Calculated properties

| Formula | Space group | Case | Theory | Result |
|---|---|---|---|---|
| Si3CSn2 | Cm, No. 8 | (010) slab, 5.8 Å film | r2SCAN+SOC | DOS near E_F (about ±0.2 eV) 0.340 states/eV per atom |
| AuCuSi | F-43m | - | LDA | DOS near E_F (about ±0.2 eV) 0.362 states/eV per atom; average v_F 11.18 10⁵ m/s |